HSE06 ΔSCF on r2SCAN+rVV10 geometries gives an N atom (in C4H12N2Si; bonded to 2 C and Si; N-C 1.38 to 1.45 Å, N-Si 1.75 Å) of the adsorbed product of the step N-SiH(NMe2)2* + H → N-SiH(NMe2)(NMeCH2)* + H2 (earlier: SiH(NMe2)3 binds at N-H and loses NMe2 as HNMe2) on β-Si3N4(0001) with 6.0 NH2 and 6.0 NH per nm² (coverage 0.67 per nm²) (remark: its lab check passed, but had no case like this; the product may have lower forms) a N 1s binding energy (referenced to the vacuum level of the adsorbate-free surface, calibrated to one measured line) of 403.05 eV and a XPS chemical shift of N 1s from the substrate component of 2.61 eV.

r2SCAN ΔSCF on r2SCAN+rVV10 geometries predicts that a surface N atom (bonded to H and 3 Ti, and to Al of the adsorbate; donating an H bond to N; 0.2 Å above the adsorbate-free surface's top heavy atom) beside intact adsorbed AlEt3 on NH/TiN(111) (1 ML, bulk-continuation N sites) (surface coverage 1.08 nm⁻²) (remark: its lab check passed, but had no case like this; an idealized termination) has a N 1s binding energy (referenced to the Fermi level, calibrated to one measured line) of 396.95 eV, a XPS chemical shift of N 1s from the substrate component of -0.27 eV, a N 1s core-level shift excluding final-state screening, relative to the same line of the substrate of -0.82 eV and a N 1s final-state shift vs. the substrate line of 0.55 eV.

PBEsol ΔSCF on r2SCAN+rVV10 geometries gives an N atom (in C6H18N3Zr; bonded to 2 C and Zr; one of 2 alike) of the adsorbed product of the step Zr(NMe2)4 → Zr(NMe2)3* + NMe2* on bare Ge(100), with buckled dimers (p(2×2)) (coverage 0.78 per nm²) (remark: its lab check passed, but had no case like this; the product may have lower forms) a N 1s binding energy (referenced to the vacuum level of the adsorbate-free surface, calibrated to one measured line) of 403.24 eV.

PBEsol ΔSCF on r2SCAN+rVV10 geometries predicts that an N atom (bonded to 2 C and Zr; one of 2 alike) of intact adsorbed Zr(NEtMe)4 on bare Ir(111) (coverage 0.63 per nm²) (remark: its lab check passed, but had no case like this) has a N 1s binding energy (referenced to the Fermi level, calibrated to one measured line) of 397.51 eV.

HSE06 ΔSCF on r2SCAN+rVV10 geometries predicts that an N atom (in C4H12HfN2; bonded to 2 C and Hf, and to Hf of the surface) of the adsorbed product of the step Hf(NMe2)3* → Hf(NMe2)2* + NMe2* (earlier: Hf(NMe2)4 dissociates at its bond to NMe2) on bare monoclinic-phase HfO2 (-111) substrate (surface coverage 0.76 nm⁻²) (remark: its lab check passed, but had no case like this; the product may have lower forms) has a N 1s binding energy (referenced to the vacuum level of the adsorbate-free surface, calibrated to one measured line) of 403.30 eV.

PBEsol ΔSCF on r2SCAN+rVV10 geometries gives an N atom (in C10H24N3O3W; bonded to C and W; one of 2 alike) of the adsorbed product of the step O-W(NtBu)2(NMe2)* + O3 → O-W(NtBu)2(NMeCH2-OOOH)* (earlier: W(NtBu)2(NMe2)2 binds at O-H and loses NMe2 as HNMe2) on (101)-oriented α-cristobalite SiO2 with a single-silanol surface concentration of 4.9 × 10¹⁴ cm⁻² (surface coverage 0.61 nm⁻²) (remark: its lab check passed, but had no case like this; the product may have lower forms) a N 1s binding energy (referenced to the vacuum level of the adsorbate-free surface, calibrated to one measured line) of 403.01 eV.

r2SCAN ΔSCF on r2SCAN+rVV10 geometries predicts that an N atom (bonded to 3 C and Al) of intact adsorbed AlH3(NMe3) on (0001)-oriented α-Al2O3 with its surface hydroxylated to 15.3 bridging OH per nm² (surface coverage 0.73 nm⁻²) (remark: its lab check passed, but had no case like this) has a N 1s binding energy (referenced to the vacuum level of the adsorbate-free surface, calibrated to one measured line) of 404.92 eV.